{"formula": "PbZrO2Se", "sg": "P4/mmm, #123", "xc": "DFT-PBEsol", "atomic volume [Å³ per atom]": 18.6}
{"formula": "K2TaNbO6", "sg": "P4mm", "case": "-0.8% biaxial strain in the (001) plane", "xc": "DFT-PBE", "atomic volume [Å³ per atom]": 13.2}